Ca3Mg2AgTl6Al3 (F222) / r2SCAN meta-GGA / mean distance from Ag to its 8 nearest neighbours: 2.978 Å
orthorhombic Li3AgBi4Zr2O8Se4 (C222, No. 21) / r2SCAN meta-GGA / mean distance from Ag to its 8 nearest neighbours: 2.660 Å